DFT results

Formula	Space group	Case	Theory	Remark	Result
monoclinic hafnium oxide	P2$_1$/c, no. 14	indium–nitrogen complex ($\mathrm{In_{Hf}}$–$\mathrm{N_{O}}$), lowest-energy structure taken separately for each charge	DD-r2SCAN	the supercell may bias an open shell's anisotropy; not checked against measurements	min eig(P$_{ij}$), elastic dipole tensor, q = +3, E$_F$ − E$_{VBM}$ = 0 (positive for expansion) 4.9 eV; intermediate principal value of the elastic dipole tensor (positive = expansive) for charge state +3, Fermi level at the VBM 12.5 eV; largest principal value of the elastic dipole tensor in charge state +3 with the Fermi level at the VBM (positive for lattice expansion) 16.7 eV
4H-SiC	P63mc	S on C's site next to interstitial C, in its lowest form at each charge	DD-r2SCAN	not checked against measurements	min eig(P$_{ij}$), elastic dipole tensor, q = +1, E$_F$ − E$_{VBM}$ = 0 (positive for expansion) 12.5 eV; intermediate principal value of the elastic dipole tensor (positive = expansive) for charge state +1, Fermi level at the VBM 25.5 eV; largest principal value of the elastic dipole tensor in charge state +1 with the Fermi level at the VBM (positive for lattice expansion) 54.5 eV
alpha-Al2O3	R-3c	Ge on Al's site next to N on O's site, in its lowest form at each charge	r²SCAN	not checked against measurements	algebraically smallest eigenvalue of P$_{ij}$, the elastic dipole tensor, in the 0 charge state (positive if the crystal expands) 4.5 eV; intermediate eigenvalue of the elastic dipole tensor in charge state 0 (positive for lattice expansion) 5.3 eV; largest principal value of the elastic dipole tensor in charge state 0 (positive for lattice expansion) 6.8 eV
alpha-quartz silica	-	carbon–germanium complex ($\mathrm{C_{O}}$–$\mathrm{Ge_{Si}}$), lowest-energy structure taken separately for each charge	DD-r2SCAN	not checked against measurements	min eig(P$_{ij}$), elastic dipole tensor, q = -2, E$_F$ − E$_{VBM}$ = 0 (positive for expansion) -2.6 eV; intermediate principal value of the elastic dipole tensor (positive = expansive) for charge state -2, Fermi level at the VBM 2.2 eV; largest principal value of the elastic dipole tensor in charge state -2 with the Fermi level at the VBM (positive for lattice expansion) 7.1 eV
beta-gallium oxide	C2/m, no. 12	sulfur–vacancy complex ($\mathrm{S_{O}}$–$\mathrm{V_{O}}$), ground-state configuration along the migration path	HSE	a rival form or path lies close; not checked against measurements	algebraically smallest eigenvalue of P$_{ij}$, the elastic dipole tensor, in the 0 charge state (positive if the crystal expands) 1.3 eV; intermediate eigenvalue of the elastic dipole tensor in charge state 0 (positive for lattice expansion) 7.7 eV; largest principal value of the elastic dipole tensor in charge state 0 (positive for lattice expansion) 14.7 eV
m-zirconia	-	nitrogen–titanium complex ($\mathrm{N_{O}}$–$\mathrm{Ti_{Zr}}$), lowest-energy structure taken separately for each charge	r²SCAN	not checked against measurements	min eig(P$_{ij}$), elastic dipole tensor, q = +3, E$_F$ − E$_{VBM}$ = 0 (positive for expansion) -7.5 eV; intermediate principal value of the elastic dipole tensor (positive = expansive) for charge state +3, Fermi level at the VBM 0.3 eV; largest principal value of the elastic dipole tensor in charge state +3 with the Fermi level at the VBM (positive for lattice expansion) 6.2 eV
zinc-blende GaAs	F-43m	Si on Ga's site next to a vacancy of Ga, in its lowest form at each charge	DD-r2SCAN	-	min eig(P$_{ij}$), elastic dipole tensor, q = -2, E$_F$ − E$_{VBM}$ = 0 (positive for expansion) -8.9 eV; intermediate principal value of the elastic dipole tensor (positive = expansive) for charge state -2, Fermi level at the VBM -8.5 eV; largest principal value of the elastic dipole tensor in charge state -2 with the Fermi level at the VBM (positive for lattice expansion) -7.3 eV